DFT results

Within r2SCAN+rVV10, TiN(001)/wurtzite-structured ZnO(11−20) is found to have an interfacial separation of 2.03 Å.
a MgGeP2(001)/Ca3WO6(001) junction was studied in r2SCAN+rVV10 with HSE06 band edges, where its valence band lineup (film measured from the substrate) equals 3.43 eV and its conduction band lineup (film measured from the substrate) equals 0.891 eV.
Within r2SCAN+rVV10 with HSE06 band edges, P2/c ScTaO4(11-1) on P21/c TaON(111) is found to have a valence band lineup (film measured from the substrate) of -1.32 eV and a conduction band lineup (film measured from the substrate) of 1.40 eV.
Within r2SCAN+rVV10 with HSE06 band edges, a ZnTe(110)/CaO(100) junction, fit 2 is found to have a valence band lineup (film measured from the substrate) of 1.04 eV and a conduction band lineup (film measured from the substrate) of -2.24 eV.
Within r2SCAN+rVV10, Er2O2Se(0001) with a NiMnSb(111) overlayer (remark: this method failed a lab check: work of separation) is found to have an ideal work of separation of 0.988 J m-2.
Within a dielectric-dependent hybrid + SOC, β-Al0.25In0.25Ga1.5O3/β-Al0.75In0.5Ga0.75O3 on a (010) β-Ga2O3 substrate is found to have a conduction band lineup (second layer measured from the first layer) of -0.0353 eV, a calculated energy gap of the first layer of 5.02 eV and a calculated energy gap of the second layer of 4.96 eV.
Within r2SCAN+rVV10 with HSE06 band edges, a Pb2OClF(001)/rhombohedral Al2O3(01-12) junction is found to have a valence band lineup (film measured from the substrate) of 0.705 eV and a conduction band lineup (film measured from the substrate) of -4.15 eV.
Within r2SCAN+rVV10 with HSE06 band edges, a HfSiO4(101)/AlP(110) junction is found to have a valence band lineup (film measured from the substrate) of -2.27 eV and a conduction band lineup (film measured from the substrate) of 2.75 eV.
Ca(110) on top of Mg2PN3(100) was studied in r2SCAN+rVV10 with HSE06 band edges (remark: this method failed a lab check: a barrier's change between two metals on one substrate), where its n-type Schottky barrier equals 2.60 eV and its p-type Schottky barrier equals 2.55 eV.
AgInTe2(001) with an AuSn4(010) overlayer was studied in r2SCAN+rVV10, where its shortest nearest-neighbor distance across the interface equals 2.64 Å and its interface dipole Δ equals -1.13 eV.
a HfO2(010) (Pbca)/Y2Ti2O7(100) junction was studied in r2SCAN+rVV10 with HSE06 band edges, where its valence band lineup (film measured from the substrate) equals 0.676 eV and its conduction band lineup (film measured from the substrate) equals 2.18 eV.
Within HSE06 + SOC, HgxMg1−xSe (x = 0.25)/AlSb on a (110) GaSb substrate (remark: this method failed a lab check: barrier for electrons) is found to have a conduction band lineup (second layer measured from the first layer) of 1.15 eV.
Within a dielectric-dependent hybrid + SOC, β-Ga2O3/β-AlxIn1−xGaO3 (x = 0.75) on a (001) β-AlIn0.5Ga0.5O3 substrate (remark: this method failed a lab check: barrier for holes) is found to have a valence band lineup (first layer measured from the second layer) of 0.0317 eV.
Ir dissolved in Al at 400 K was studied in r2SCAN, where its Gibbs free energy of grain boundary segregation equals -0.622 eV, its E_seg,min equals -0.826 eV and its solute-induced volume change ΔV per solute atom equals -7.57 Å3.
Within r2SCAN+rVV10 with HSE06 band edges, a Ca2PI(10-14)/GdInO3(10-10) junction (remark: 4f levels left out) is found to have a valence band lineup (film measured from the substrate) of 2.49 eV and a conduction band lineup (film measured from the substrate) of 1.28 eV.
Within r2SCAN+rVV10, ThN(100) with a Fe2B(001) overlayer is found to have an ideal work of separation of 4.11 J m-2, a shortest nearest-neighbor distance across the interface of 1.52 Å and a Φ(film) − Φ(substrate) of 3.08 eV.
a ScN(100)/TiO2(100) (P42/mnm) junction was studied in r2SCAN+rVV10 with HSE06 band edges, where its valence band lineup (film measured from the substrate) equals 2.93 eV and its conduction band lineup (film measured from the substrate) equals 0.476 eV.
P42/ncm AuBr(001) on Fd-3m Si(110), fit 2 was studied in r2SCAN+rVV10, where its ideal work of separation equals 0.378 J m-2, its shortest nearest-neighbor distance across the interface equals 2.27 Å and its interface dipole Δ equals 0.357 eV.
Within r2SCAN, CuGa3P2Se2 [P-4m2] is found to have a volume of 21.0 Å³/atom.
AuSr on amorphous HfO2 was studied in r2SCAN with HSE06 band edges (remark: a learned potential made the glass; doubtful), where its p-type Schottky barrier equals 4.52 eV.
Within r2SCAN+rVV10 with HSE06 band edges, a Ge2Sb2Te5(0001)/MgB9N(10-11) junction is found to have a valence band lineup (film measured from the substrate) of 1.04 eV and a conduction band lineup (film measured from the substrate) of -0.977 eV.
Within r2SCAN+rVV10, bilayer Ca2N is found to have a W_sep of 1.35 J m-2, an interlayer sliding stiffness of 8.26 GPa/nm and a vertical gap between the layers' outermost atomic centres of 3.73 Å.
the GaN/Al0.8Zr0.2O1.6 interface was studied in dielectric-dependent PBE0 (remark: a learned potential made the glass), where its calculated insulator bandgap E_g equals 6.92 eV.
Within r2SCAN+rVV10 with HSE06 band edges, R-3m NaYS2(10-14) on Fd-3m Si(110), fit 2 is found to have a valence band lineup (film measured from the substrate) of -2.07 eV and a conduction band lineup (film measured from the substrate) of 0.000182 eV.
Within r2SCAN+rVV10, ferroelectric orthorhombic HfO2(100) with a Nb3B4(001) overlayer is found to have a shortest nearest-neighbor distance across the interface of 2.04 Å and an interface dipole Δ of -0.319 eV.
Within r2SCAN+rVV10 with HSE06 band edges, a LaInO3(100)/CaZrO3(001) junction is found to have a valence band lineup (film measured from the substrate) of 0.390 eV and a conduction band lineup (film measured from the substrate) of -0.893 eV.
Within derived from HSE06 and from an estimate of the branch point (r2SCAN), CaZnOS [P63mc] is found to have a shifted BPE referenced to the bottom of the conduction band of -1.763 eV.
Si(100) with a NdSF(001) overlayer was studied in r2SCAN+rVV10, where its shortest nearest-neighbor distance across the interface equals 2.32 Å and its interface dipole Δ equals -0.425 eV.
Within r2SCAN+rVV10, ZrRu(110) with an Al(110) overlayer is found to have an ideal work of separation of 3.18 J m-2, a shortest nearest-neighbor distance across the interface of 2.46 Å and a Φ(film) − Φ(substrate) of -0.0722 eV.
HfMo2(110) with a Ti3AlC(110) overlayer was studied in r2SCAN+rVV10, where its ideal work of separation equals 5.22 J m-2, its shortest nearest-neighbor distance across the interface equals 2.61 Å and its Φ(film) − Φ(substrate) equals -0.511 eV.
NdN(100) with a PbS(100) overlayer was studied in r2SCAN+rVV10, where its ideal work of separation equals 0.698 J m-2, its shortest nearest-neighbor distance across the interface equals 2.54 Å and its interface dipole Δ equals 0.763 eV.
a Na2S(111)/BaSnO3(110) junction was studied in r2SCAN+rVV10 with HSE06 band edges, where its valence band lineup (film measured from the substrate) equals 1.98 eV and its conduction band lineup (film measured from the substrate) equals 2.98 eV.